Computed values

| crystal | space group | theory | ΔE_mix vs. P2/m Sb₄SeTe₅ and P2/m Bi₄SeTe₅ [meV per atom] |
|---|---|---|---|
| monoclinic Bi₂Sb₂SeTe₅ | No. 10 | rev-vdW-DF2 | 3.760 |